First-principles data

Compound & Symmetry & Method & min. optical phonon freq. at Γ (imag. as negative) [1/cm] \\
\hline
Pb$_{2}$Cd$_{2}$SeTe$_{3}$ & No. 25 & PET-MAD-S 1.6 (machine-learned potential) & -32.62 \\
CsNa$_{2}$P & No. 225 & LDA & 87.33 \\